am-HfO2 with a surface OH concentration of 6.7 per nm², Si atom (bonded to 2 C and 2 Cl, and to O of the surface) of intact adsorbed SiMe2Cl2, at a coverage of 0.84/nm²; r2SCAN on r2SCAN+rVV10 geometries (remark: one small patch, and a learned potential made the glass; at best metastable, as a reacted form is lower; a bond of the surface opens); Si Bader charge (ground state): 2.85 e; final-state Bader charge of Si, including the core-hole charge: 2.10 e; core-hole-induced increase in the adsorbate's Bader electron count (overestimates CT): 0.28